Computed values

Within r²SCAN, the (10-10) face of Pd3PtTe8 (space group P-3m1, No. 164) (7.0 Å thick) is found to have a mean nearest-neighbour distance of 2.659 angstrom, a film thickness measured between the outermost atomic centers of 5.527 angstrom and a shortest interatomic distance d_min of 2.652 angstrom. The (101) face of Au2RhSc3 (space group P4/mmm, No. 123) (9.4 Å thick) was studied in r²SCAN, where its mean nearest-neighbour distance equals 2.738 angstrom, its film thickness measured between the outermost atomic centers equals 8.338 angstrom and its shortest interatomic distance d_min equals 2.548 angstrom. The (010) face of Al2Ti (space group Pmmn, No. 59) (3.7 Å thick) was studied in r²SCAN, where its mean nearest-neighbour distance equals 2.665 angstrom, its film thickness measured between the outermost atomic centers equals 2.185 angstrom and its shortest interatomic distance d_min equals 2.636 angstrom. Within GGA-PBEsol, the (10-10) surface of Y3PBi2 (space group P-3m1) (7.3 Å film) is found to have a mean nearest-neighbour distance of 2.928 angstrom, a film thickness measured between the outermost atomic centers of 6.199 angstrom and a shortest interatomic distance d_min of 2.621 angstrom. A (10-10) film of CaAuSb (about 8 Å thick, with Hg for the outermost Au) was studied in GGA-PBEsol, where its mean nearest-neighbour distance equals 2.961 angstrom, its thickness between the outermost atoms equals 7.662 angstrom and its nearest-neighbour separation between a substitutional atom and the host film equals 3.251 angstrom. Within GGA-PBEsol, a (100) thin film of Al4CuRu (approximately 12 Å thick, with Ni on the outermost Al sites) is found to have a mean nearest-neighbour distance of 2.368 angstrom, a thickness between the outermost atoms of 8.983 angstrom and a nearest-neighbour separation between a substitutional atom and the host film of 2.262 angstrom. Within HSE, the (100) face of MgS2SeZn2 (space group Imm2, No. 44) (5.8 Å thick) is found to have a mean nearest-neighbour distance of 2.346 angstrom, a film thickness measured between the outermost atomic centers of 4.371 angstrom and a shortest interatomic distance d_min of 2.287 angstrom. The (100) face of AgGeInO4 (space group I-4, No. 82) (13.5 Å thick) was studied in r²SCAN, where its mean nearest-neighbour distance equals 1.870 angstrom, its film thickness measured between the outermost atomic centers equals 13.04 angstrom and its shortest interatomic distance d_min equals 1.693 angstrom. Within r²SCAN, the (10-10) surface of TaIrRh (space group P63/mmc) (7.6 Å film) is found to have a mean nearest-neighbour distance of 2.500 angstrom, a film thickness measured between the outermost atomic centers of 6.195 angstrom and a shortest interatomic distance d_min of 2.386 angstrom. Within r²SCAN, the (110) face of AlCu2Ta (space group P4/mmm, No. 123) (6.1 Å thick) is found to have a mean nearest-neighbour distance of 2.536 angstrom, a film thickness measured between the outermost atomic centers of 4.388 angstrom and a shortest interatomic distance d_min of 2.476 angstrom. A sheet of InGa2Te2Se (space group Cm) (2 layers) was studied in HSE06+D3, where its mean nearest-neighbour distance equals 2.572 angstrom, its thickness between the outermost atoms equals 13.71 angstrom and its mean layer spacing equals 7.831 angstrom. A freestanding sheet of BiSbTe3 (space group P21/m, No. 11) (1 layer thick) was studied in r2SCAN+D3(BJ), where its mean nearest-neighbour distance equals 3.014 angstrom, its thickness between the outermost atoms equals 7.480 angstrom, its lattice constant a equals 4.313 angstrom and its cell parameter along the b axis equals 7.490 angstrom. Within r²SCAN, the (110) face of RuTi3 (space group P4/mmm, No. 123) (8.6 Å thick) is found to have a mean nearest-neighbour distance of 2.594 angstrom, a film thickness measured between the outermost atomic centers of 6.397 angstrom and a shortest interatomic distance d_min of 2.543 angstrom. The (100) face of Ba2F2Fe2OSe2 (space group I4/mmm, No. 139) (8.2 Å thick) was studied in GGA-PBEsol, where its mean nearest-neighbour distance equals 2.347 angstrom, its film thickness measured between the outermost atomic centers equals 6.538 angstrom and its shortest interatomic distance d_min equals 1.916 angstrom. Within GGA-PBEsol, a (110) thin film of InPd8 (thickness ≈ 12 Å, indexed as {100} in the underlying cubic cell, Pt substituted for the outermost Pd) is found to have a mean nearest-neighbour distance of 2.748 angstrom, a thickness between the outermost atoms of 9.827 angstrom and a nearest-neighbour separation between a substitutional atom and the host film of 2.743 angstrom. A (10-10) film of Nb4V2C3 (about 9 Å thick ({11-20} on the underlying hexagonal axes), with Ta for the outermost Nb) was studied in GGA-PBEsol, where its mean nearest-neighbour distance equals 2.050 angstrom, its thickness between the outermost atoms equals 7.547 angstrom and its nearest-neighbour separation between a substitutional atom and the host film equals 2.083 angstrom. The (001) face of IrZr (space group Cmcm, No. 63) (4.3 Å thick) was studied in r²SCAN, where its mean nearest-neighbour distance equals 2.607 angstrom, its film thickness measured between the outermost atomic centers equals 2.426 angstrom and its shortest interatomic distance d_min equals 2.550 angstrom. Within r²SCAN, the (11-20) face of ordered Hg0.75Zn0.25Se0.5Te0.5 (space group R3m, No. 160) (8.8 Å thick) is found to have a mean nearest-neighbour distance of 2.599 angstrom, a film thickness measured between the outermost atomic centers of 7.569 angstrom and a shortest interatomic distance d_min of 2.427 angstrom. The (001) surface of SnTe3 (space group P4/nmm) (12.9 Å film) was studied in GGA-PBEsol, where its mean nearest-neighbour distance equals 3.080 angstrom, its film thickness measured between the outermost atomic centers equals 9.583 angstrom and its shortest interatomic distance d_min equals 3.060 angstrom. Within r²SCAN, the (111) face of AuBa2Sr6 (space group Fm-3m, No. 225) (7.0 Å thick) is found to have a mean nearest-neighbour distance of 3.313 angstrom, a film thickness measured between the outermost atomic centers of 3.457 angstrom and a shortest interatomic distance d_min of 3.053 angstrom. The (100) surface of Na4OI2 (space group I4/mmm) (9.3 Å film) was studied in HSE, where its mean nearest-neighbour distance equals 2.542 angstrom, its film thickness measured between the outermost atomic centers equals 7.362 angstrom and its shortest interatomic distance d_min equals 2.227 angstrom. The (100) face of BiIn2Sr (space group Pmmn, No. 59) (4.9 Å thick) was studied in r²SCAN, where its mean nearest-neighbour distance equals 3.312 angstrom, its film thickness measured between the outermost atomic centers equals 4.009 angstrom and its shortest interatomic distance d_min equals 3.273 angstrom. Within r²SCAN, the (110) face of BiRu2Sc (space group Fm-3m, No. 225) (6.8 Å thick) is found to have a mean nearest-neighbour distance of 2.706 angstrom, a film thickness measured between the outermost atomic centers of 4.903 angstrom and a shortest interatomic distance d_min of 2.625 angstrom. The (001) face of AcBr2I (space group Cmcm, No. 63) (9.5 Å thick) was studied in HSE, where its mean nearest-neighbour distance equals 3.211 angstrom, its film thickness measured between the outermost atomic centers equals 8.385 angstrom and its shortest interatomic distance d_min equals 3.102 angstrom. Within r²SCAN, the (100) surface of MgZrRh (space group P4/nmm) (6.5 Å film) is found to have a mean nearest-neighbour distance of 2.593 angstrom, a film thickness measured between the outermost atomic centers of 6.203 angstrom and a shortest interatomic distance d_min of 2.444 angstrom. Within r²SCAN, the (001) surface of AlVO4 (space group C2/m) (12.1 Å film) is found to have a mean nearest-neighbour distance of 1.765 angstrom, a film thickness measured between the outermost atomic centers of 10.46 angstrom and a shortest interatomic distance d_min of 1.651 angstrom. Within r²SCAN, the (001) face of N3NbZr3 (space group Cmcm, No. 63) (11.5 Å thick) is found to have a mean nearest-neighbour distance of 2.195 angstrom, a film thickness measured between the outermost atomic centers of 9.401 angstrom and a shortest interatomic distance d_min of 2.120 angstrom. Within GGA-PBEsol, a (100) thin film of GaPd2Sr2 (about 10 Å thick, orientation given in the ordered crystal's axes, with calcium in place of the outermost strontium) is found to have a mean nearest-neighbour distance of 2.697 angstrom, a thickness between the outermost atoms of 7.880 angstrom and a nearest-neighbour separation between a substitutional atom and the host film of 3.000 angstrom. The (010) face of NbO8TiW2 (space group Imm2, No. 44) (10.3 Å thick) was studied in r²SCAN, where its mean nearest-neighbour distance equals 1.932 angstrom, its film thickness measured between the outermost atomic centers equals 9.613 angstrom and its shortest interatomic distance d_min equals 1.844 angstrom. The (001) surface of MoCoGe (space group Pnma) (10.4 Å film) was studied in r²SCAN, where its mean nearest-neighbour distance equals 2.387 angstrom, its film thickness measured between the outermost atomic centers equals 9.419 angstrom and its shortest interatomic distance d_min equals 2.277 angstrom. Within r²SCAN, the (010) face of AgPt5Zn6 (space group Cmmm, No. 65) (6.0 Å thick) is found to have a mean nearest-neighbour distance of 2.629 angstrom, a film thickness measured between the outermost atomic centers of 4.332 angstrom and a shortest interatomic distance d_min of 2.579 angstrom. The (11-20) face of Co2Ni3Pd2 (space group R3m, No. 160) (5.1 Å thick) was studied in r²SCAN, where its mean nearest-neighbour distance equals 2.397 angstrom, its film thickness measured between the outermost atomic centers equals 4.314 angstrom and its shortest interatomic distance d_min equals 2.290 angstrom.